{"formula": "atomic Si adsorbed on Cu(111)", "xc": "r2SCAN+rVV10//rev-vdW-DF2", "remark": "the same calculation in rev-vdW-DF2 missed its lab check", "formation energy (against SiH4(g) and H2(g)) [eV]": 0.35}
{"formula": "electron-induced dipolar dissociation of gaseous SiH₃O into H⁻ and Si(O)H₂⁺", "case": "parent molecule: siloxy radical", "xc": "PBE0-D3(BJ)//ωB97X-D3(BJ)", "remark": "not checked against measurements", "thermochemical threshold energy at 0 K [eV]": 11.14}